First-principles data

1. low-density amorphous InGaZnO₄ (4.75 g/cm³), O atom (bonded to 3 In and 1 Zn; 3.19 Å from the defect) at interstitial H (charge +1; as a hydroxyl; nearest metals In at 2.8 Å, In at 2.8 Å, Ga at 2.8 Å, In at 2.9 Å and Ga at 2.9 Å): LAK on r²SCAN geometries (remark: such values missed their lab check; a learned potential made the glass) ¹⁷O QCC (C_Q) 2.38 MHz
2. gas-phase ligand-exchange reaction TaF₅ + BH₃ → TaHF₄ + BH₂F: collision-limit rate theory on CCSD(T)//ωB97X-D3(BJ) (remark: not checked against measurements; no saddle was found, and the real rate may be far lower) upper limit to log₁₀ k at 100 °C (high-pressure limit, k in cm³ molecule⁻¹ s⁻¹) -11.5, upper limit to log₁₀ k at 200 °C (high-pressure limit, k in cm³ molecule⁻¹ s⁻¹) -10.8, upper limit to log₁₀ k at 300 °C (high-pressure limit, k in cm³ molecule⁻¹ s⁻¹) -10.3, upper limit to log₁₀ k at 400 °C (high-pressure limit, k in cm³ molecule⁻¹ s⁻¹) -10.0
3. tetragonal (P42/nmc) ZrO2 with In on 3.12% of the cation sites and Nb on 3.12% of the cation sites, stress-free, one quasi-random Zr30InNbO64 cell: DFT-LDA (remark: the same calculation in r2SCAN+rVV10 missed its lab check) ΔE relative to the polar Pca2_1 phase 12.4 meV per formula unit
4. amorphous indium gallium zinc oxide with an atomic ratio of In:Ga:Zn = 2:1:1, O atom (bonded to 1 In, 1 Ga and 1 Zn; 3.30 Å from the defect) at an O vacancy (charge +2; the missing O was bonded to 1 In, 1 Ga and 2 Zn; nearest metals Zn at 1.9 Å, In at 2.4 Å, Zn at 2.8 Å, Ga at 2.8 Å and Ga at 3.6 Å): HSE06 on r²SCAN geometries (remark: such values missed their lab check; a learned potential made the glass; includes a lasting rearrangement of the glass) ¹⁷O QCC (C_Q) 5.89 MHz
5. amorphous indium gallium zinc oxide with an atomic ratio of In:Ga:Zn = 3:1:2, O atom (bonded to 3 In and 1 Zn; 2.86 Å from the defect) at interstitial H (charge -1; as H on metal; nearest metals In at 1.8 Å, Ga at 2.2 Å, Zn at 2.3 Å, In at 3.1 Å and In at 3.3 Å): r2SCAN meta-GGA (remark: not checked against measurements; a learned potential made the glass; usually not the lowest form at this charge; without the cell's charged background, about 0.2 eV higher per unit of positive charge; with the core hole its sign may differ) initial-state ΔBE(O 1s) vs. the O mean in the defect-free film -0.26 eV, ΔE_B(O 1s, initial state) with respect to the same site in the defect-free cell -0.22 eV
6. a free-standing (001) film of 2 cation layers cut from non-polar orthorhombic (Pbcn) Hf0.5Zr0.5O2, indexed on a 5.0 × 5.7 × 5.2 Å cell, Hf and Zr in alternate planes, bare: r²SCAN+rVV10 (remark: not checked against measurements; the film left that phase as it relaxed, and what it became depends on the search) mean d(M–O_2c) at the surface 2.03 angstrom, mean QTAIM charge of surface O with 2 nearest-neighbour cations -1.30 e, mean d(M–O_3c) at the surface 2.06 angstrom, mean QTAIM charge of surface O with 3 nearest-neighbour cations -1.30 e
7. freestanding (101)-oriented HfO₂ thin film 16 cation layers thick, cut from the ferroelectric orthorhombic Pca2_1 phase, polar axis [001], no adsorbates, faces labeled by the initial (as-cut) polarization direction: r²SCAN+rVV10 (remark: not checked against measurements; the film left that phase as it relaxed, and what it became depends on the search; the phase may yet survive in DFT; a lower form may have been missed) effective coordination number CN_eff for cation plane 7, starting from the surface with positive polarization charge 6.6, effective coordination number CN_eff for cation plane 8, starting from the surface with positive polarization charge 6.5, effective coordination number CN_eff for cation plane 9, starting from the surface with positive polarization charge 6.7, effective coordination number CN_eff for cation plane 10, starting from the surface with positive polarization charge 6.8, effective coordination number CN_eff for cation plane 11, starting from the surface with positive polarization charge 6.8, effective coordination number CN_eff for cation plane 12, starting from the surface with positive polarization charge 6.8
8. α-cristobalite SiO₂ (101) with silanol number α_OH = 4.9 nm⁻² (single silanols), O atom (in C2H8HfInO3; bonded to H, Hf and In) of the adsorbed product of the step Hf-O-H* + InMe3 → Hf-O-InMe2* + CH4 (earlier: HfCl4 binds at O-H and loses Cl as HCl, then H2O replaces the grafted group's Cl with OH, releasing HCl (three times)), coverage = 0.61/nm2: PBEsol ΔSCF on r²SCAN+rVV10 geometries (remark: its lab check passed, but had no case like this; the product may have lower forms) O 1s binding energy (referenced to the vacuum level of the adsorbate-free surface, calibrated to one measured line) 538.10 eV, O 1s core-level shift with respect to the substrate line 0.16 eV
9. interstitial N at the coincidence interface of B20 CoSi(001) with Ti(0001), area per solute 1.15 nm², surface cell ratio 6:15, relative rotation 0°, residual Ti strain 3.4% / -0.5%: DFT (PBEsol) (remark: not checked against measurements; an idealized interface, with no sites tried inside the Ti; the partner has distorted; the interface was relaxed in a higher electronic state) ΔE_seg for the preferred segregation site, vs an interstitial site in bulk CoSi (<0 = bound) -5.60 eV
10. hydroxylated alpha-phase Al₂O₃ (0001) with 15.3 × 10¹⁴ bridging OH groups per cm², surface Al atom (bonded to 5 O; 1.4 Å below the adsorbate-free surface's top heavy atom) beside intact adsorbed PF5, coverage = 0.73/nm2: r²SCAN on r²SCAN+rVV10 geometries (remark: at best metastable, as a reacted form is lower; a bond of the surface opens) Bader charge on Al in the ground state 2.50 e, net Bader charge of the core-ionized aluminum atom, core-hole charge included 2.96 e
11. amorphous In-Ga oxide (In:Ga = 1:1), O atom (bonded to 1 In and 2 Ga at 1.81 to 2.16 Å), defect-free, quenched sample 3: LAK on r²SCAN geometries (remark: such values missed their lab check; a learned potential made the glass) ¹⁷O QCC (C_Q) 3.81 MHz
12. cubic Ir in Fm3̄m, cubic, [011]-oriented step edge on the (100) face, obtained from the unreconstructed stepped (3 1̄ 1) surface with single-layer steps and 4.1 Å terraces: LDA on rescaled PBEsol geometries (remark: such dipoles came out smaller than the few measured ones) step dipole moment per repeat unit (positive when it reduces the work function) 0.067 D
13. wurtzite GaN with 16.7% Sb on the cation sublattice, zero external stress, random alloy modelled by one Ga₄₀Sb₈N₄₈ SQS, no domain walls: HSE06 hybrid DFT (remark: the same calculation in r2SCAN+rVV10 missed its lab check) d33 piezoelectric coefficient 0.9 pm/V, d31 piezoelectric coefficient -0.3 pm/V, d15 piezoelectric coefficient -3.0 pm/V, clamped-film piezoelectric coefficient d33,f along c 0.74 pm/V
14. β-Si₃N₄(0001) surface with 6.0 NH₂/nm² and 6.0 NH/nm², reaction N-H* + N-SiH2(NHtBu)* → (N)2SiH2* + tBuNH2 (later ligand exchange; following N-H* + SiH2(NHtBu)2 → N-SiH2(NHtBu)* + tBuNH2; the grafted Si is bonded to one NH of the surface), 1.50 nm² slab cell: r²SCAN+rVV10 (remark: this method missed its lab check on barriers) E_a 2.05 eV, reverse activation energy from the adsorbed products 1.70 eV
15. a single Rh adatom at a close-packed step of Ta(110): transition-state theory on RPBE with PBEsol's prefactor (remark: the same calculation in r2SCAN+rVV10 missed its lab check on barriers; the prefactor is assumed, and may be tenfold off) per-path rate constant for interlayer exchange down the step at 25 °C 1.1e-05 s⁻¹, per-path rate constant for interlayer exchange down the step at 100 °C 0.031 s⁻¹, per-path rate constant for interlayer exchange down the step at 250 °C 260 s⁻¹, per-path rate constant for interlayer exchange down the step at 400 °C 39000 s⁻¹
16. surface reaction Al(C₂H₅)₂* + RhCl(PF₃)₂* ⟶ Al(C₂H₅)₂Cl* + Rh(PF₃)₂* on the Al/Rh-terminated RhAl(110) slab: optB88-vdW//rev-vdW-DF2 (remark: this method puts whole depositions too far uphill) energy change of the surface reaction, each species adsorbed on its own -0.99 eV
17. gas-phase dissociation CH2NMe2 → CH3N(CH)CH3 + H, parent molecule: dimethylaminomethyl radical: PBE0-D3(BJ)//ωB97X-D3(BJ) (remark: not checked against measurements) BDE at 0 K 3.13 eV
18. a-InZnO (In:Zn = 1:3), Zn atom (bonded to 4 O and 1 H; to 4 O without the defect; 1.83 Å from the defect) at interstitial H (charge -1; as H on metal; nearest metals Zn at 1.7 Å, Zn at 1.8 Å, Zn at 2.5 Å, Zn at 2.6 Å and Zn at 3.0 Å): r2SCAN meta-GGA (remark: such values missed their lab check; a learned potential made the glass; usually not the lowest form at this charge; includes a lasting rearrangement of the glass) ⁶⁷Zn quadrupole coupling constant (C_Q) -4.5 MHz, electric-field-gradient (EFG) asymmetry η 0.52
19. AbA-BcB-AbA-stacked WS₂/MoS₂/WS₂ heterotrilayer, stacking written from the bottom layer up, anion sites capitalized, lattice mismatch fully accommodated by strain: r²SCAN+rVV10 (remark: not checked against measurements) layer-projected weight of the conduction band minimum (CBM) on layer 2 from the bottom 100 %, layer-projected weight of the conduction band minimum (CBM) on layer 3 from the bottom 0.00 %
20. isolated neutral Si–Cr atom pair, collision treated classically, repulsive wall only, lowest state found, as a function of relative translational energy: scalar-relativistic LDA (remark: not checked against measurements) cross section for momentum transfer at an energy of 100 eV 2.98 Å², cross section for momentum transfer at an energy of 300 eV 1.78 Å², cross section for momentum transfer at an energy of 1000 eV 0.819 Å², cross section for momentum transfer at an energy of 3000 eV 0.370 Å²
21. gas-phase reaction Sn(acac)2 → Sn(acac) + acac, acac: acetylacetonato: a collision-limit estimate on CCSD(T)//PBE0-D3(BJ) (remark: not checked against measurements) upper bound on log10(k∞/s⁻¹) at 200 °C -17.8, upper bound on log10(k∞/s⁻¹) at 300 °C -11.1, upper bound on log10(k∞/s⁻¹) at 400 °C -6.4
22. splitting of adsorbed SiHBr₃ into adsorbed SiHBr₂ and one bromine adatom on the silicon-terminated (101̄1) plane of hexagonal MoSi₂: rev-vdW-DF2 (remark: not checked against measurements; the surface itself rearranges) energy change of the surface reaction, each species adsorbed on its own -1.16 eV
23. gaseous HfCl(OMe), name: chloro(methoxo)hafnium: ωB97M-V//ωB97X-D3(BJ) (remark: the spin-orbit correction may lower a closed shell slightly too much) ground-state multiplicity 1
24. reaction Mo(CH2CHCH2)Cp(CO)2* → Mo(CH2CHCH)Cp(CO)2* + H* on Mo(110) precovered with 1.1 (Cp) per nm², simulation cell of 1.75 nm² in the surface plane: harmonic transition-state theory on optB88-vdW//rev-vdW-DF2 (remark: the same calculation in rev-vdW-DF2 missed its lab check on clean surfaces' barriers; it may split as it lands; may be too fast, as any rise to the separated fragments isn't counted) log10 of the forward rate constant in s⁻¹ at 200 °C 7.7, log10 of the forward rate constant in s⁻¹ at 300 °C 8.7, log10 of the forward rate constant in s⁻¹ at 400 °C 9.4